{"compound": "BaAgInSn2", "space_group": "Imm2, orthorhombic", "method": "PET-MAD-S 1.6 (machine-learned potential)", "energy of formation [eV/atom]": -0.5}